DFT-r2SCAN predicts that the (10$\bar{1}$1) CdGa$_{4}$Sb$_{4}$Se surface [R3m] has a specific surface energy of 0.64 J/m².

Boltzmann equation in the hybrid HSE06, with P's mass set to 74.9 predicts that GaAlAsP [R3m] (temperature: 300, grain: 20, mass of: P, mass: 74.9) has a HSE06 Boltzmann-transport mean phonon thermal conductivity at 300 K with mass substitution on one element of 47.22 W m-1 K-1, a lattice thermal conductivity along the most conductive direction at 300 K from the Boltzmann transport equation (HSE06, atomic mass of one element changed) of 49.13 W m-1 K-1, a smallest principal value of the HSE06 BTE lattice thermal conductivity tensor at 300 K with the mass of one element artificially altered of 43.40 W m-1 K-1, a lattice thermal conductivity anisotropy ratio κ$_{max}$/κ$_{min}$ at 300 K (BTE, HSE06, one element's mass changed) of 1.13, an average κ$_{L}$ without isotope scattering at 300 K (HSE06 BTE, one element's mass modified) of 48.25 W m-1 K-1 and a mean relative phonon linewidth at 300 K (BTE, HSE06, one element's mass changed) of 0.29 %.